Calculated properties

magnesia (MgO) (space group Fm-3m), Rh_Mg, charge +2, spin 1/2, about D4h symmetry, nucleus: Mg with 6 O at 2.05 to 2.15 Å, 3.03 Å from the atom with the most spin, mean of 4 alike
functional: HSE
e²qQ/h for ²⁵Mg: -2.78 MHz
EFG asymmetry (Vxx − Vyy)/Vzz: 0.22
N↑ − N↓ in the atom's Voronoi cell: 0.003 electrons
s-projected spin magnetization within the atom's PAW sphere: 0.001 electrons
p-orbital spin population in the atom's PAW sphere: 0.001 electrons